Task: estimate the r2SCAN+rVV10 result for Na2RaSnS4 (I-42m).
Answer: mean atomic volume 27 Å³/atom

Q: What does HSE06 give for SrAu6Si2 (P4/mmm)?
A: The theoretical E_gap is 0.0 eV.

Task: estimate the r2SCAN result for YAg2Al3 (#191).
Answer: interband contribution to ε2 at 3 eV 16 and interband contribution to ε2 at 5 eV 6.3

Task: estimate the r2SCAN result for Ca3MgAu3 (Cmcm).
Answer: Fermi-level density of states g(EF) in the presence of SOC 0.47 per eV per atom